formula, case, theory, remark, result
In on Al's site near the interface of amorphous Al2O3 on amorphous InGa3Zn2O8, "0.0 Å into the amorphous InGa3Zn2O8 from interface 2, at a site bonded to 4 O", HSE06, one site in one model, "total spin magnetization in charge state +2 0.00 μ_B; d(In–O), shortest bond of the In atom, q = +2 2.000 Å; net atomic charge on the In atom from IAO population analysis, charge state +2 1.30 e"
interstitial O atom near the interface of a SiO₂ layer on Si(111), "0.6 Å from interface 1 into the Si, q = 0: bonded to 2 Si, q = -2: bonded to 2 Si", HSE06, one site in one model; its depth differs with its charge, "total spin magnetization in charge state -2 0.00 μ_B; d(O–Si), shortest bond of the O atom, q = -2 1.659 Å; net atomic charge on the O atom from IAO population analysis, charge state -2 -0.95 e"
Si on As's site with added H near the interface of Al2O3 on As-terminated In0.5Ga0.5As(001), "3.8 Å into the In₀.₅Ga₀.₅As from its upper (001) interface with Al₂O₃, arsenic-terminated (interface 1)", HSE06, one site in one model, total spin magnetization in charge state 0 0.00 μ_B
interstitial C near the interface of nitrided SiO2 on the polar faces of 4H-SiC, "0.6 Å into the amorphous SiO2 from interface 2, the C face, (000-1), of 4H-SiC against nitrided SiO2, bonded to 1 C + 3 Si at charge +2, bonded to 1 C + 2 Si at charge -4", HSE06, one site in one model; the defect moves or rebonds away from this site, "total spin magnetization in charge state -1 1 μ_B; d(C–O), shortest bond of the C atom, q = -1 1.359 Å; net atomic charge on the C atom from IAO population analysis, charge state -1 -0.21 e; maximum on-site spin moment from Hirshfeld partitioning, on C, charge state -1 0.50 μ_B"
a Ga vacancy near the interface of SiO2 on GaN(1-100), "4.3 Å into the GaN from interface 2, at a site bonded to 4 N", HSE06, one site in one model; the defect moves or rebonds away from this site, "total spin magnetization in charge state +4 1 μ_B; d(N–N), shortest across the vacancy in the +4 charge state 1.10 Å; maximum on-site spin moment from Hirshfeld partitioning, on N, charge state +4 0.77 μ_B"
one O2 molecule on free-standing graphene with a divacancy, in its physisorption well, RPBE-D3(0) on r2SCAN+rVV10 geometries, the molecule can also react with the sheet, total spin magnetic moment 2 μ_B
interstitial O near the interface of Al2O3 on GaN(0001), "0.0 Å into the GaN from interface 2, the N face, (000-1), of GaN against Al2O3, bonded to 3 Ga at charge +2, bonded to 3 Al at charge -2", HSE06, one site in one model; the defect moves or rebonds away from this site; its depth differs with its charge, "total spin magnetization in charge state +2 2 μ_B; d(O–Ga), shortest bond of the O atom, q = +2 1.914 Å; net atomic charge on the O atom from IAO population analysis, charge state +2 -0.73 e; maximum on-site spin moment from Hirshfeld partitioning, on N, charge state +2 0.74 μ_B"